1. InGaZnO4 in a low-density amorphous state at 5.53 g/cm³, O atom (bonded to 1 In, 1 Ga and 1 Zn; 3.74 Å from the defect) at interstitial H (charge +1; as a hydroxyl; nearest metals Zn at 2.4 Å, Ga at 2.5 Å, Ga at 2.5 Å, In at 2.6 Å and In at 3.0 Å): HSE06 on r2SCAN geometries (remark: such values missed their lab check; a learned potential made the glass) quadrupole coupling C_Q of ¹⁷O 6.04 MHz